Computed values

We ran r2SCAN on Zr₂MoAu in #123 and found that its shear modulus is 40.8 GPa, its Young's modulus is 112 GPa, its Poisson ratio is 0.37, its density is 10.3 g/cm³, its hydrostatic bulk modulus is 147 GPa and its universal anisotropy index is 0.33. When MgTiB4 in P6/mmm is calculated with r2SCAN, the plasma frequency is 4.43 eV, the rms Fermi velocity is 7.27 ×10⁵ m/s, the resistivity times mean free path is 18.6 ×10⁻¹⁶ Ω m², the lowest plasma frequency is 4.20 eV, the highest plasma frequency is 4.86 eV and the resistivity times mean free path along best axis is 15.2 ×10⁻¹⁶ Ω m².